Formula	Symmetry	Case	Functional	WF [eV]
orthorhombic CoGe₂(201)	Cmce, #64	terminated by Ge over Co₂Ge₂	r²SCAN	4.77
triclinic Zr₇S₁₂(001)	P1̄, #2	terminated by a half-occupied layer of Zr over 6 S and 6 Zr	r²SCAN	4.14
V3B4	Immm	(112) surface, ending in B over VB	r²SCAN	4.72
tetragonal Mn₅GeB₂(110)	I4/mcm, #140	terminated by a half-occupied layer of B over 2 Mn	r²SCAN	4.39
monoclinic Au₄In(201̄)	C2/m, #12	terminated by In over Au	r²SCAN	4.36
rhombohedral Ti₂FeRhSb₂(011̄2)	R3m, #160	terminated by 2 Sb over FeRh	r²SCAN	4.85
orthorhombic YMg₅Rh(010)	Cmcm, #63	terminated by 2 Mg over Y	r²SCAN	3.16
monoclinic MgRuO₄(110)	P2/c, #13	terminated by 4 O over Mg₂Ru₂	r²SCAN	5.87
YNb2Al4	I4/mmm	(101) surface, ending in half a plane of Y over Nb	r²SCAN	3.23
tetragonal Ta₅Mn(100)	P4/mmm, #123	terminated by Ta₂Mn over 3 Ta	r²SCAN	3.76
tetragonal CaNi₅Ge₃(101)	P4/mbm, #127	terminated by 2 Ni over 2 Ni and NiGe₂	r²SCAN	4.11
Ba3Al2SnSi	Imm2	(011) surface, ending in Ba over Ba and Sn	r²SCAN	2.53